Computed values

According to GGA-PBEsol, the complex formed by a nitrogen-for-oxygen substitution and a missing oxygen atom in corundum (Al2O3) (in the lowest form on its migration path) (remark: a rival form or path lies close; not checked against measurements) has a lowest principal value of the elastic dipole (positive if it expands the crystal) (charge -1, Fermi level at the valence band top) of -2.2 eV, a middle principal value of the elastic dipole (positive if it expands the crystal) (charge -1, Fermi level at the valence band top) of 3.0 eV and a highest principal value of the elastic dipole (positive if it expands the crystal) (charge -1, Fermi level at the valence band top) of 8.0 eV.
At the HSE level, an arsenic interstitial in CuAu-I ordered InGaAs2 (an ordered alloy, in its lowest form at each charge) (remark: not checked against measurements) shows a lowest principal value of the elastic dipole (positive if it expands the crystal) (charge +1, Fermi level at the valence band top) of 6.2 eV, a middle principal value of the elastic dipole (positive if it expands the crystal) (charge +1, Fermi level at the valence band top) of 10.5 eV and a highest principal value of the elastic dipole (positive if it expands the crystal) (charge +1, Fermi level at the valence band top) of 20.5 eV.
According to DD-r2SCAN, a sulfur-for-oxygen substitution in m-HfO2 (in its lowest form at each charge) (remark: not checked against measurements) has a lowest principal value of the elastic dipole (positive if it expands the crystal) (charge 0) of -3.9 eV, a middle principal value of the elastic dipole (positive if it expands the crystal) (charge 0) of 7.8 eV and a highest principal value of the elastic dipole (positive if it expands the crystal) (charge 0) of 23.4 eV.
According to r²SCAN, Se on Si's site next to a vacancy of Si in 4H-SiC in P63mc (in the lowest form on its migration path) (remark: a rival form or path lies close; the supercell may bias an open shell's anisotropy; not checked against measurements) has a lowest principal value of the elastic dipole (positive if it expands the crystal) (charge +1, Fermi level at the valence band top) of -24.2 eV, a middle principal value of the elastic dipole (positive if it expands the crystal) (charge +1, Fermi level at the valence band top) of -2.9 eV and a highest principal value of the elastic dipole (positive if it expands the crystal) (charge +1, Fermi level at the valence band top) of 5.6 eV.
At the r²SCAN level, an oxygen-for-phosphorus substitution in GaP (in its lowest form at each charge) (remark: not checked against measurements) shows a lowest principal value of the elastic dipole (positive if it expands the crystal) (charge 0) of -10.3 eV, a middle principal value of the elastic dipole (positive if it expands the crystal) (charge 0) of -10.3 eV and a highest principal value of the elastic dipole (positive if it expands the crystal) (charge 0) of 0.2 eV.
According to GGA-PBEsol, the complex formed by an oxygen-for-nitrogen substitution and a missing nitrogen atom in AlN (in the lowest form on its migration path) (remark: the pair may not be bound; a rival form or path lies close; not checked against measurements) has a lowest principal value of the elastic dipole (positive if it expands the crystal) (charge +2, Fermi level at the valence band top) of -7.3 eV, a middle principal value of the elastic dipole (positive if it expands the crystal) (charge +2, Fermi level at the valence band top) of -7.0 eV and a highest principal value of the elastic dipole (positive if it expands the crystal) (charge +2, Fermi level at the valence band top) of 9.8 eV.
According to DD-r2SCAN, B on Mg's site next to N on O's site in MgO in Fm-3m (in its lowest form at each charge) (remark: not checked against measurements) has a lowest principal value of the elastic dipole (positive if it expands the crystal) (charge 0) of -0.6 eV, a middle principal value of the elastic dipole (positive if it expands the crystal) (charge 0) of 1.5 eV and a highest principal value of the elastic dipole (positive if it expands the crystal) (charge 0) of 8.9 eV.
According to HSE, an arsenic-for-silicon substitution in β-Si3N4 in P63/m, hexagonal (in its lowest form at each charge) (remark: not checked against measurements) has a lowest principal value of the elastic dipole (positive if it expands the crystal) (charge -1, Fermi level at the valence band top) of 0.3 eV, a middle principal value of the elastic dipole (positive if it expands the crystal) (charge -1, Fermi level at the valence band top) of 4.9 eV and a highest principal value of the elastic dipole (positive if it expands the crystal) (charge -1, Fermi level at the valence band top) of 18.4 eV.
According to DD-r2SCAN, a manganese-for-germanium substitution in rutile GeO2 (in its lowest form at each charge) (remark: the supercell may bias an open shell's anisotropy; not checked against measurements) has a lowest principal value of the elastic dipole (positive if it expands the crystal) (charge 0) of -0.7 eV, a middle principal value of the elastic dipole (positive if it expands the crystal) (charge 0) of 0.1 eV and a highest principal value of the elastic dipole (positive if it expands the crystal) (charge 0) of 0.5 eV.
According to HSEsol, a tin-for-zirconium substitution in m-ZrO2 (in its lowest form at each charge) (remark: the supercell may bias an open shell's anisotropy; not checked against measurements) has a lowest principal value of the elastic dipole (positive if it expands the crystal) (charge +1, Fermi level at the valence band top) of -2.3 eV, a middle principal value of the elastic dipole (positive if it expands the crystal) (charge +1, Fermi level at the valence band top) of 0.6 eV and a highest principal value of the elastic dipole (positive if it expands the crystal) (charge +1, Fermi level at the valence band top) of 2.3 eV.
At the HSE level, interstitial chromium in low quartz (SiO2) (in the lowest form on its migration path) (remark: a rival form or path lies close; the supercell may bias an open shell's anisotropy; not checked against measurements) shows a lowest principal value of the elastic dipole (positive if it expands the crystal) (charge 0) of -1.8 eV, a middle principal value of the elastic dipole (positive if it expands the crystal) (charge 0) of 0.8 eV and a highest principal value of the elastic dipole (positive if it expands the crystal) (charge 0) of 17.8 eV.
At the HSE level, the complex formed by a nitrogen-for-oxygen substitution and a silicon-for-hafnium substitution in HfZrO4 in Pc, monoclinic (an ordered alloy, in its lowest form at each charge) (remark: the supercell may bias an open shell's anisotropy; not checked against measurements) shows a lowest principal value of the elastic dipole (positive if it expands the crystal) (charge +2, Fermi level at the valence band top) of -5.9 eV, a middle principal value of the elastic dipole (positive if it expands the crystal) (charge +2, Fermi level at the valence band top) of 2.9 eV and a highest principal value of the elastic dipole (positive if it expands the crystal) (charge +2, Fermi level at the valence band top) of 12.8 eV.